Computed values

Ca<sub>2</sub>Pt<sub>7</sub>Si<sub>12</sub> (P-3, no. 147) was studied in r2SCAN, where its states at Fermi level with spin-orbit coupling equals 0.25 per eV per atom and its cohesive energy with spin-orbit coupling equals 5.13 eV/atom. BaOs<sub>2</sub>Si<sub>2</sub> (Fddd, no. 70) was studied in r2SCAN, where its states at Fermi level with spin-orbit coupling equals 0.27 per eV per atom.